DFT results

| compound | symmetry | case | theory | remark | formation energy E$_{f}$ [eV] |
|---|---|---|---|---|---|
| Pd6Sn2P | P31m | neutral Pd vacancy (10-fold site), 27-atom cell, from the pure elements | HSE06 hybrid DFT | doubtful: it includes the strain energy of another functional's geometry | 1.64 |